First-principles data

Task: estimate the transition-state theory on r²SCAN+rVV10 result for a single C adatom on bare WC(0001), ending in W (remark: this method missed its lab check on barriers).
Answer: single-path hopping rate in the most favorable direction at 25 °C 12000 s⁻¹, single-path hopping rate in the most favorable direction at 100 °C 650000 s⁻¹, single-path hopping rate in the most favorable direction at 250 °C 6.4e+07 s⁻¹ and single-path hopping rate in the most favorable direction at 400 °C 8.1e+08 s⁻¹

Q: What does transition-state theory on r²SCAN+rVV10 with PBEsol's prefactor give for Ru on Ta(110)-supported pseudomorphic bilayer Ti (one adatom) (remark: not checked against measurements; the added element's arrangement is assumed)?
A: The single-path hopping rate in the most favorable direction at 25 °C is 1.7e+06 s⁻¹, the single-path hopping rate in the most favorable direction at 100 °C is 3.2e+07 s⁻¹, the single-path hopping rate in the most favorable direction at 250 °C is 8.9e+08 s⁻¹ and the single-path hopping rate in the most favorable direction at 400 °C is 5.6e+09 s⁻¹.